Calculated properties

Compound	Symmetry	Method	Remark	Heat of formation [eV atom⁻¹]
Ba2AlSi	Amm2	hybrid DFT (HSE06)	doubtful: it includes the strain energy of another functional's geometry	-0.35